monoclinic-phase HfO2(001) capacitor with TaN(001) electrodes, Hf atom (bonded to 4 O at 1.94 to 2.16 Å and 1 N at 2.02 Å; 2.0 Å from the defect's centre; 2.9 Å into the monoclinic HfO2(001) from the electrode's outer plane) at an O vacancy (2.0 Å into the monoclinic HfO2(001) from the electrode's outer plane) in a stack / LAK ΔSCF on r2SCAN geometries (remark: atoms' shifts narrowly missed their lab check; one small model of the interface; the stack has a lower, rebuilt form; atoms move off their sites; a final state screened by an electron from the metal, up to 1 eV under the poorly screened one; the oxide's binding energies are probably too high) / difference of the Hf 4f binding energy from that of gaseous HfF4 (the solid's counted from the Fermi level, and the gas's from the vacuum level) -8.77 eV
monoclinic HfO2(001) between Ti3AlC(001) electrodes, Hf atom (bonded to 5 O at 1.95 to 2.43 Å; 4.1 Å from the defect's centre; 2.7 Å into the monoclinic HfO2(001) from the electrode's outer plane) at a Ti vacancy (in the electrode's outer plane) in a stack / r2SCAN ΔSCF (remark: atoms' shifts narrowly missed their lab check; one small model of the interface; atoms move off their sites; the stack's own moments are left out; a final state screened by an electron from the metal, up to 1 eV under the poorly screened one; the oxide's binding energies are probably too high) / difference of the Hf 4f binding energy from that of gaseous HfF4 (the solid's counted from the Fermi level, and the gas's from the vacuum level) -9.14 eV